Simulation summary

CH2NH* → CHNH* + H* on Ru(10-11); RPBE//rev-vdW-DF2; activation energy from the adsorbed reactant: 0.13 eV; TS energy vs. gas-phase reactant: -1.33 eV
SiBr2* → SiBr* + Br* on Mo(111); optB88-vdW//rev-vdW-DF2 (remark: the same calculation in rev-vdW-DF2 missed its lab check; a reactant or product has no intact minimum; further bonds break past the saddle); activation energy from the adsorbed reactant: 0.03 eV; TS energy vs. gas-phase reactant: -3.67 eV